Within optB88-vdW, a (0 1 0) slab of CrCo5 in Cm (6.2 Å film) (remark: doubtful) is found to have a density of states within about 0.2 eV of the Fermi energy of 1.386 states/eV per atom.

uranium nitride chloride in P4/nmm was studied in DFT (r2SCAN) (remark: doubtful), where its density of states within about 0.2 eV of the Fermi energy equals 0.520 states/eV per atom and its spin polarization near EF equals 100 %.

A (1 0 0) slab of V3Ga2 in P4/mbm (9.8 Å film) was studied in BEEF-vdW, where its density of states within about 0.2 eV of the Fermi energy equals 0.961 states/eV per atom.

The (110) surface of CsUAuTe3 in Cmcm (12.5 Å film) was studied in DFT (LDA), where its density of states within about 0.2 eV of the Fermi energy equals 1.643 states/eV per atom, its spin polarization near EF equals 100 % and its maximum local spin moment equals 2.057 Bohr magnetons.

Within hybrid DFT (HSE06), PtAgBi2 in P-3m1 is found to have a density of states within about 0.2 eV of the Fermi energy of 0.299 states/eV per atom and an average band velocity magnitude at EF of 8.972 10⁵ m/s.

Within r2SCAN+rVV10, CoNi2Te2 in Ibam is found to have a density of states within about 0.2 eV of the Fermi energy of 0.507 states/eV per atom.

A (0 1 0) slab of AuCuSn3 in P-1 (13.8 Å film) was studied in HSEsol, where its density of states within about 0.2 eV of the Fermi energy equals 0.378 states/eV per atom.

A (1 0 0) slab of D022 MoNi3 in I4/mmm (3.5 Å film) was studied in hybrid DFT (HSE06), where its density of states within about 0.2 eV of the Fermi energy equals 0.760 states/eV per atom.

The (001) surface of Au3In in Pmmn (10.3 Å film) was studied in hybrid DFT (HSE06), where its density of states within about 0.2 eV of the Fermi energy equals 0.291 states/eV per atom.

Within OFR2, Fe2Co2Ni in R3m is found to have a density of states within about 0.2 eV of the Fermi energy of 0.976 states/eV per atom, a spin polarization near EF of -68.58 % and a maximum local spin moment of 2.619 Bohr magnetons.

A (1 0 0) slab of TiWSi4 in C2/m (13.6 Å film) was studied in LDA (VWN), where its density of states within about 0.2 eV of the Fermi energy equals 0.540 states/eV per atom.

A (1 0 0) slab of HfTaC2 in P4/nmm (9.6 Å film) was studied in r2SCAN+SOC, where its density of states within about 0.2 eV of the Fermi energy equals 0.342 states/eV per atom.

Within hybrid DFT (HSE06), a (0001) slab of TaZn3 in P63/mmc (6.7 Å film) is found to have a density of states within about 0.2 eV of the Fermi energy of 0.699 states/eV per atom.

A (110) slab of Hf2Au3Cu (about 7 Å thick) was studied in DFT (PBEsol), where its density of states within about 0.2 eV of the Fermi energy equals 0.514 states/eV per atom.

Within DFT (r2SCAN), a (001) film of Pd4Au5 (about 12 Å thick ({100} on the underlying cubic axes), with Cu for the outermost Au) is found to have a density of states within about 0.2 eV of the Fermi energy of 0.581 states/eV per atom.

The (100) surface of Ti2Te in I4/mmm (8.7 Å film) was studied in r2SCAN+SOC, where its density of states within about 0.2 eV of the Fermi energy equals 0.910 states/eV per atom.

Within r2SCAN+rVV10, the (001) surface of Pt5Ni4 in C2/m (7.6 Å film) is found to have a density of states within about 0.2 eV of the Fermi energy of 0.997 states/eV per atom, a spin polarization near EF of -43.22 % and a maximum local spin moment of 1.060 Bohr magnetons.

A (1 0 0) slab of V5Mo in Cmmm (4.2 Å film) was studied in DFT (r2SCAN), where its density of states within about 0.2 eV of the Fermi energy equals 1.527 states/eV per atom.

A (0 0 1) slab of PdAu6In2 in C2/m (8.0 Å film) was studied in DFT (PBEsol), where its density of states within about 0.2 eV of the Fermi energy equals 0.355 states/eV per atom.

A (100) slab of SrMg2Ag4 (about 11 Å thick (on the ordered crystal's own axes), with Au for the outermost Ag) was studied in vdW-DF2 (remark: doubtful), where its density of states within about 0.2 eV of the Fermi energy equals 0.426 states/eV per atom.

Within hybrid DFT (HSE06), a (3 1 1) slab of ScRh3 in Pm-3m (7.0 Å film) is found to have a density of states within about 0.2 eV of the Fermi energy of 0.607 states/eV per atom.

Pd5Zn2Al in I4/mmm was studied in BEEF-vdW, where its density of states within about 0.2 eV of the Fermi energy equals 0.285 states/eV per atom.

A (1 1 0) slab of Y2CuGa in Fm-3m (9.9 Å film) was studied in DFT (PBEsol) (remark: doubtful), where its density of states within about 0.2 eV of the Fermi energy equals 0.854 states/eV per atom.

The (110) surface of MgScAu2 in Fm-3m (9.3 Å film) was studied in r2SCAN+SOC, where its density of states within about 0.2 eV of the Fermi energy equals 0.565 states/eV per atom.